{"compound": "Bi4 Se1 Te5", "space_group": "Pm", "system": "sheet, 2L", "method": "PBE+D3", "calculated smallest direct gap [eV]": 0.591}